{"compound": "(0001) face of ruthenium with 25% of its hcp hollows filled by oxygen in a 2×2 superstructure", "system": "C atom (bonded to H and 2 C, and to Ru of the surface; one of 2 alike) of intact adsorbed NiCp2, 0.99 nm⁻² coverage", "method": "PBEsol ΔSCF on r²SCAN+rVV10 geometries", "remark": "not checked against measurements; partly dissociated, with a bond stretched by over 18%", "work-function-corrected C 1s binding energy shift vs. C with 4 bonded H neighbours in CH4 vapour (Φ of the adsorbate-free surface added) [eV]": -2.07}
{"compound": "clean TiN(100)", "system": "C atom (bonded to 2 H, C and Si) of intact adsorbed Si(nPr)(OMe)3, 0.56 nm⁻² coverage", "method": "RPBE ΔSCF on r²SCAN+rVV10 geometries", "remark": "not checked against measurements; the hole is probably overscreened in this small cell", "core-level C 1s binding-energy shift (relative to C bonded to 2 H, C and Si in gaseous Si(nPr)(OMe)3, after adding the adsorbate-free surface's work function) [eV]": -1.78}
{"compound": "α-cristobalite SiO2(101) surface with 4.9 single silanol groups per nm²", "system": "C atom (bonded to 3 C) of intact adsorbed Sc(MeCp)3, 0.61 nm⁻² coverage", "method": "r²SCAN ΔSCF on r²SCAN+rVV10 geometries", "remark": "not checked against measurements; partly dissociated, with a bond stretched by over 18%", "core-level C 1s binding-energy shift (relative to C bonded to 3 C and Sc in gaseous Sc(MeCp)3) [eV]": -1.06, "initial-state part of the C 1s shift (relative to C bonded to 3 C and Sc in gaseous Sc(MeCp)3) [eV]": -0.49, "final-state (screening) part of the C 1s shift (relative to C bonded to 3 C and Sc in gaseous Sc(MeCp)3) [eV]": -0.57}
{"compound": "fluorinated m-HfO2(001) with 7.6 bridging F/nm²", "system": "C atom (in C6H15O3Si; bonded to 2 H, O and C; one of 3 alike) of reacted Si(OEt)4 (split into C6H15O3Si (on Hf and O) and C2H5O (on Hf)), 0.95 nm⁻² coverage", "method": "HSE06 ΔSCF on r²SCAN+rVV10 geometries", "remark": "not checked against measurements; one of several forms of this termination; the surface is metastable, as it has a lower form; other products may be lower", "ΔE_B(C 1s) relative to gas-phase tetraethyl orthosilicate (C bonded to 2 H, O and C) [eV]": 0.21}
{"compound": "SiO2 on the {0001} faces of 4H-SiC", "system": "C atom (bonded to 3 Si at 1.77 to 1.79 Å; 2.4 Å from the defect's centre; 1.0 Å into the 4H-SiC from the interface at the Si face (0001) of 4H-SiC) at a Si vacancy with added 2 H (charge -2; 3.4 Å into the 4H-SiC from the interface at the Si face (0001) of 4H-SiC) in a stack", "method": "HSE06 ΔSCF", "remark": "atoms' shifts narrowly missed their lab check; one small model of the interface", "C 1s core-level shift relative to the mean binding energy inside defect-free 4H-SiC [eV]": -2.48}
{"compound": "anatase TiO2(001) hydroxylated to 4.7 terminal OH groups/nm²", "system": "C atom (in C11H18OTi; bonded to 3 C and Ti; one of 5 alike) of the adsorbed product of the step O-H* + O-Ti(C5Me5)(OMe)2* → (O)2Ti(C5Me5)(OMe)* + MeOH (earlier: Ti(C5Me5)(OMe)3 binds at O-H and loses OMe as MeOH), 0.78 nm⁻² coverage", "method": "HSE06 ΔSCF on r²SCAN+rVV10 geometries", "remark": "not checked against measurements; the real surface's full reconstruction is left out; the product may have lower forms", "core-level C 1s binding-energy shift (relative to C bonded to 3 C and Ti in gaseous Ti(C5Me5)(OMe)3) [eV]": 0.33}
{"compound": "amorphous Al2O3 surface at a coverage of 7.2 OH per nm²", "system": "C atom (bonded to 3 H and Si; one of 3 alike) of intact adsorbed SiMe3(OH), 0.90 nm⁻² coverage", "method": "PBEsol ΔSCF on r²SCAN+rVV10 geometries", "remark": "not checked against measurements; one small patch, and a learned potential made the glass; the surface is metastable, as it has a lower form", "core-level C 1s binding-energy shift (relative to C bonded to 3 H and Si in gaseous SiMe3(OH)) [eV]": 0.19}
{"compound": "dimerized Si(100) (2×1) fully covered by NH2/H pairs, one per dimer, with the NH2 groups in line along one side of the row", "system": "C atom (in C4F6; bonded to F and 2 C, and to Si of the surface; one of 2 alike) of reacted hexafluorobutadiene (turned into C4H4F6N2 (with H4N2 from the slab, on Si)), 0.85 nm⁻² coverage", "method": "HSE06 ΔSCF on r²SCAN+rVV10 geometries", "remark": "not checked against measurements; other products may be lower", "core-level C 1s binding-energy shift relative to C bonded to 2 C and F in gaseous C4F6 [eV]": -3.14}
{"compound": "amorphous InGaZnO4 surface at a coverage of 6.9 OH per nm²", "system": "C atom (bonded to N and 3 C; C-N 1.47 Å, C-C 1.53 Å) of intact adsorbed SiH2(NHtBu)2, 0.43 nm⁻² coverage", "method": "PBEsol ΔSCF on r²SCAN+rVV10 geometries", "remark": "not checked against measurements; one small patch, and a learned potential made the glass; the surface is metastable, as it has a lower form; a bond of the surface opens", "core-level C 1s binding-energy shift (relative to C bonded to N and 3 C in gaseous SiH2(NHtBu)2) [eV]": -0.90}
{"compound": "bare (0001)-oriented β-Si3N4 surface", "system": "C atom (bonded to 4 F) of intact adsorbed CF4, 0.67 nm⁻² coverage", "method": "PBEsol ΔSCF on r²SCAN+rVV10 geometries", "remark": "not checked against measurements; the surface is metastable, as it has a lower form; at best metastable, as a reacted form is lower; less sure, as electrons probably drifted into a level that the hole pulls down", "carbon 1s core-electron binding energy shift (ΔCEBE) from C bonded to 4 F in gaseous CF4 [eV]": -0.64}
{"compound": "clean Al(111)", "system": "C atom (in C6MoO5; bonded to O and Mo; one of 5 alike) of reacted Mo(CO)6 (split into C6MoO5 (on Al) and O (on Al)), 0.91 nm⁻² coverage", "method": "RPBE ΔSCF on r²SCAN+rVV10 geometries", "remark": "not checked against measurements; other products may be lower", "C 1s core-level shift (work function of the adsorbate-free surface added) with respect to C bound to O and Mo in gaseous molybdenum hexacarbonyl [eV]": -3.15}
{"compound": "clean Ta(110)", "system": "C atom (in C5H12AlO; bonded to 3 H and C, and to Ta of the surface) of reacted AlMe2(OiPr) (split into C5H12AlO (on Ta) and H (on Ta)), 0.81 nm⁻² coverage", "method": "PBEsol ΔSCF on r²SCAN+rVV10 geometries", "remark": "not checked against measurements; other products may be lower", "core-level C 1s binding-energy shift (relative to C bonded to 3 H and C in gaseous AlMe2(OiPr), after adding the adsorbate-free surface's work function) [eV]": -0.75}
{"compound": "W(110), with half a layer of O in threefold hollows (2×1)", "system": "C atom (in C2H5S; bonded to 2 H, C and S) of reacted EtSH (split into C2H5S (on W) and H (on W)), coverage 0.88 per nm²", "method": "r²SCAN ΔSCF on r²SCAN+rVV10 geometries", "remark": "not checked against measurements; other products may be lower", "core-level C 1s binding-energy shift (relative to C bonded to 2 H, C and S in gaseous EtSH, after adding the adsorbate-free surface's work function) [eV]": -1.74, "initial-state part of the C 1s shift (relative to C bonded to 2 H, C and S in gaseous EtSH, after adding the adsorbate-free surface's work function) [eV]": 1.25, "final-state (screening) part of the C 1s shift (relative to C bonded to 2 H, C and S in gaseous EtSH, after adding the adsorbate-free surface's work function) [eV]": -2.99}
{"compound": "(0001) face of wurtzite-structure ZnO after hydroxylation, carrying 5.6 OH bridges per nm²", "system": "C atom (bonded to 3 F and C; one of 2 alike) of intact adsorbed hexafluoroacetylacetone (enol), 0.92 nm⁻² coverage", "method": "HSE06 ΔSCF on r²SCAN+rVV10 geometries", "remark": "not checked against measurements; the slab has an unscreened polarization field; a bond of the surface opens", "carbon 1s core-level shift relative to C bonded to 3 F and C in hexafluoroacetylacetone vapour, averaged over 2 such atoms [eV]": -3.78}
{"compound": "(010) β-Ga2O3 hydroxylated to 5.8 bridging and 5.8 terminal OH/nm²", "system": "C atom (in C5H5Mg; bonded to H, 2 C and Mg; one of 5 alike) of the adsorbed product of the step O-H* + MgCp2 → O-Mg(C5H5)* + CpH, 0.73 nm⁻² coverage", "method": "PBEsol ΔSCF on r²SCAN+rVV10 geometries", "remark": "not checked against measurements; the product may have lower forms", "C 1s core-level shift with respect to C bound to H, 2 C and Mg in gas-phase magnesocene [eV]": -1.20}
{"compound": "adsorbate-free 4H-SiC(11-20) surface", "system": "C atom (in C2H5Zn; bonded to 3 H and C) of reacted ZnEt2 (split into C2H5Zn (on C and Si) and C2H5 (on Si)), 0.93 nm⁻² coverage", "method": "r²SCAN ΔSCF on r²SCAN+rVV10 geometries", "remark": "not checked against measurements; other products may be lower", "carbon 1s binding-energy shift relative to gas-phase Zn(C2H5)2 C bonded to 3 H and C [eV]": -0.13, "initial-state part of the C 1s shift (relative to C bonded to 3 H and C in gaseous ZnEt2) [eV]": 1.44, "C 1s CLS, final-state part, vs. C bonded to 3 H and C in ZnEt2(g) [eV]": -1.57}